## Al2GaP2As (space group P3m1), neutral Al vacancy (next to 4 P), 24-atom cell, from the pure elements
PBE results
E_form: 4.51 eV